With DFT (PBEsol), we obtain for Li$_9$BiSb$_2$ (#71) (+1.5% biaxial strain in the (001) plane, other dimensions held) a lowest optical phonon frequency at Γ (imaginary shown as negative) of 37.61 cm-1.
With SevenNet-l3i5 (machine-learned potential), we obtain for Y4SbTe3 (Cmmm) a lowest optical phonon frequency at Γ (imaginary shown as negative) of -44.24 cm-1.
Calculations on Tl$_2$TeO$_4$ (#139) with DFT (r2SCAN) yield a lowest optical phonon frequency at Γ (imaginary shown as negative) of 30.79 cm-1.
With DFT (PBEsol), we obtain for ScAuHg (P4/mmm) a lowest optical phonon frequency at Γ (imaginary shown as negative) of 49.75 cm-1.
Calculations on Nb$_2$MnPt$_9$ (#123) with DFT (PBEsol) yield a lowest optical phonon frequency at Γ (imaginary shown as negative) of 66.07 cm-1.
Calculations on Co2RhAl4 (R-3m) with PET-OMat-S (machine-learned potential) yield a lowest optical phonon frequency at Γ (imaginary shown as negative) of 154.3 cm-1.
With MACE-MPA-0 (machine-learned potential), we obtain for Mn$_2$Ag (#139) (remark: not the ground state) a lowest optical phonon frequency at Γ (imaginary shown as negative) of 94.69 cm-1.
With HSE12s, we obtain for V$_2$CTe (#194) a lowest optical phonon frequency at Γ (imaginary shown as negative) of 69.96 cm-1.
Calculations on Rh$_2$CoAl$_4$ (#123) with MACE-MPA-0 (machine-learned potential) yield a lowest optical phonon frequency at Γ (imaginary shown as negative) of 122.3 cm-1.
With DFT (PBEsol), we obtain for Hf$_3$Ni (#63) a lowest optical phonon frequency at Γ (imaginary shown as negative) of 53.04 cm-1.
With PET-OMat-S (machine-learned potential), we obtain for In$_2$Ga$_3$As$_4$Sb (#160) a lowest optical phonon frequency at Γ (imaginary shown as negative) of 31.24 cm-1.
With DFT (r2SCAN), we obtain for K2CdPb (Cmcm) a lowest optical phonon frequency at Γ (imaginary shown as negative) of 38.55 cm-1.
With PET-OMAD-S (machine-learned potential), we obtain for NiCuAsO (#129) a lowest optical phonon frequency at Γ (imaginary shown as negative) of 22.65 cm-1.
With DFT (PBEsol), we obtain for LaRuAl (#12) a lowest optical phonon frequency at Γ (imaginary shown as negative) of 87.61 cm-1.
Calculations on Fe$_6$Co (#166) with rVV10 yield a lowest optical phonon frequency at Γ (imaginary shown as negative) of 182.9 cm-1.
With PET-OMat-S (machine-learned potential), we obtain for Cd3Hg5Se4Te4 (R3m) a lowest optical phonon frequency at Γ (imaginary shown as negative) of 12.57 cm-1.
With MACE-MPA-0 (machine-learned potential), we obtain for Na$_2$InBiBr$_6$ (#146) a lowest optical phonon frequency at Γ (imaginary shown as negative) of 37.65 cm-1.
With PET-OMat-S (machine-learned potential), we obtain for Au2SnBi (P-6m2) a lowest optical phonon frequency at Γ (imaginary shown as negative) of 45.77 cm-1.
With PET-MAD-S 1.6 (machine-learned potential), we obtain for La$_4$Li$_4$SiGe$_3$ (#5) a lowest optical phonon frequency at Γ (imaginary shown as negative) of 42.86 cm-1.
With PET-MAD-S 1.6 (machine-learned potential), we obtain for WAlS4 (C2/m) a lowest optical phonon frequency at Γ (imaginary shown as negative) of 88.27 cm-1.
With PET-MAD-S 1.6 (machine-learned potential), we obtain for Zr$_4$AlCdC$_2$ (#187) a lowest optical phonon frequency at Γ (imaginary shown as negative) of 52.95 cm-1.
Calculations on C$_7$H$_7$FO$_4$ (#2) with rVV10 yield a lowest optical phonon frequency at Γ (imaginary shown as negative) of 32.60 cm-1.
With PET-OMat-S (machine-learned potential), we obtain for Mg$_2$Ru$_2$Ga$_3$ (#12) a lowest optical phonon frequency at Γ (imaginary shown as negative) of 66.68 cm-1.
Calculations on VNi (#123) with PET-OMat-S (machine-learned potential) yield a lowest optical phonon frequency at Γ (imaginary shown as negative) of 202.2 cm-1.
With DFT (PBEsol), we obtain for Nb$_2$IrAl$_5$ (#12) a lowest optical phonon frequency at Γ (imaginary shown as negative) of -44.55 cm-1.
Calculations on ZrSiSe4 (I41/amd) with DFT (PBEsol) yield a lowest optical phonon frequency at Γ (imaginary shown as negative) of -43.18 cm-1.
With DFT (PBEsol), we obtain for BaBi (#187) a lowest optical phonon frequency at Γ (imaginary shown as negative) of 56.69 cm-1.
Calculations on Ba$_2$IrRuIn$_4$ (#38) with PET-OMat-S (machine-learned potential) yield a lowest optical phonon frequency at Γ (imaginary shown as negative) of 47.52 cm-1.
With r2SCAN+rVV10, we obtain for Sb3S4 (R-3m) a lowest optical phonon frequency at Γ (imaginary shown as negative) of 31.99 cm-1.
Calculations on C$_{12}$H$_{20}$CoN$_2$O$_{12}$ (#12) (at 0.5 GPa) with rVV10 yield a lowest optical phonon frequency at Γ (imaginary shown as negative) of -443.1 cm-1.
Calculations on CaYLi2Ga2 (P-3m1) with DFT (PBEsol) yield a lowest optical phonon frequency at Γ (imaginary shown as negative) of 99.24 cm-1.
Calculations on TiTaCr$_2$C$_4$ (#166) with PET-OMat-S (machine-learned potential) yield a lowest optical phonon frequency at Γ (imaginary shown as negative) of 81.18 cm-1.